First-principles data

Within PET-MAD-S 1.6 (machine-learned potential), a (001) slab of MgB4 (Pnma) (thickness t = 7.4 Å) is found to have a surface energy γ of 2.3 J/m^2.
Within DFT-r2SCAN, the (100) surface of Au3Ag2In2 (C2/m) (11.8 Å film) (remark: doubtful: it includes the strain energy of another functional's geometry) is found to have a surface energy γ of 0.7 J/m^2.
Within DFT-HSE06, the (11-20) surface of LiAuC2 (P-6m2) (5.6 Å film) is found to have a surface energy γ of 0.2 J/m^2.
A (010) slab of Rb2SnZn2Te4 (C2/m) (thickness t = 8.9 Å) was studied in DFT-r2SCAN, where its surface energy γ equals 0.2 J/m^2.
Within HISS, the (010) surface of Zr2Ti3N5 (Immm) (6.6 Å film) (remark: doubtful: it includes the strain energy of another functional's geometry) is found to have a surface energy γ of 1.5 J/m^2.
A (100) slab of MnFe5Ni6 (C2/m) (thickness t = 6.1 Å) was studied in DFT-PBEsol, where its surface energy γ equals 2.6 J/m^2.
The (001) surface of Zr2RhAu6 (C2/m) (18.7 Å film) was studied in OFR2 (remark: doubtful: it includes the strain energy of another functional's geometry), where its surface energy γ equals 1.6 J/m^2.
A (100) slab of Mg2TaN3 (Cmc21) (thickness t = 15.2 Å) was studied in rev-vdW-DF2 (remark: doubtful: it includes the strain energy of another functional's geometry), where its surface energy γ equals 1.4 J/m^2.